According to r2SCAN+rVV10, the etch step (*Ge)SiI3 + H2O(g) → *GeH + SiI3(OH)(g) (H2O breaking the last Si-Ge back bond) on Ge(111) with a single hydrogen atom chemisorbed on each first-layer germanium atom (1.25 nm² cell) has a bond length d_Ge–H in the product for the bond formed in the reaction of 1.54 Å.